Computed values

We ran HSEsol on Y3SbO6 (#148) and found that its energy of formation is -3.0 eV/atom. When Au3Sc2Li (#164) is calculated with r2SCAN, the energy of formation is -0.8 eV/atom. We ran r2SCAN+rVV10 on Ga2TlSc5 (#140) and found that its energy of formation is -0.6 eV/atom. We ran r2SCAN on 2H-AlAuO2 and found that its energy of formation is -2.1 eV/atom. We ran r2SCAN on Al16Nb8C20F (#160) (without spin polarization) and found that its energy of formation is -0.3 eV/atom. We ran r2SCAN on Ni24Co8Si32C (#8) (without spin polarization) and found that its energy of formation is -0.4 eV/atom. When Ag6AuSn (Pmm2) is calculated with r2SCAN+rVV10, the energy of formation is 0.0 eV/atom. When CuMg2InSe4 (I-42m) is calculated with r2SCAN+rVV10, the energy of formation is -1.0 eV/atom. We ran r2SCAN on Pt3Sn2 (Pnma) and found that its energy of formation is -0.4 eV/atom. When YCuTe2 (P2/m) is calculated with r2SCANh, the energy of formation is -1.1 eV/atom. When SnHgCu2Te3Se (#8) is calculated with r2SCAN, the energy of formation is -0.2 eV/atom. When RbSr2BiO5 (Pnma) is calculated with r2SCAN, the energy of formation is -2.1 eV/atom. We ran r2SCAN on Ru3HfB (#221) and found that its energy of formation is -0.5 eV/atom. When TmCuGa (Imm2) is calculated with r2SCAN, the energy of formation is -0.6 eV/atom. When Co2Fe8Ge (#12) is calculated with r2SCAN, the energy of formation is -0.1 eV/atom. When InMn3N (#221) is calculated with PBEsol, the energy of formation is -0.2 eV/atom. When Sc16Ge15VO56 (R-3m) is calculated with r2SCAN, the energy of formation is -2.8 eV/atom. We ran r2SCAN on Pt3MgCa2 (#166) and found that its energy of formation is -1.0 eV/atom. We ran r2SCAN on olivine-type SnCa2S4 and found that its energy of formation is -1.6 eV/atom. When Cs2SnTe4 (Pnma) is calculated with r2SCAN+rVV10, the energy of formation is -0.8 eV/atom. We ran r2SCAN+rVV10 on D03 Ta3W (Fm-3m) and found that its energy of formation is 0.0 eV/atom. We ran r2SCAN+rVV10 on MgBa2Li3Sb4 (#115) and found that its energy of formation is -1.0 eV/atom. When wurtzite cadmium(II) telluride is calculated with r2SCAN+rVV10, the energy of formation is -0.5 eV/atom. As measured, CdTe (F-43m) has a formation enthalpy of -0.4792 eV/atom. When Ta6Al7 (R-3m) is calculated with r2SCAN, the energy of formation is -0.3 eV/atom.